Simulation summary

r²SCAN+rVV10 run on triclinic C15H15NO3S [P-1] finished: hull distance = 192 meV atom⁻¹, crystal binding energy relative to isolated atoms = 4.96 eV/atom, mass density = 1.47 g cm⁻³